Simulation summary

gallium(III) bromide [P2_1/c]
functional: GGA-PBE
energy of formation: -0.83 eV/atom
measured: GaBr3 (phase not stated): formation enthalpy -1 eV/atom (298 K)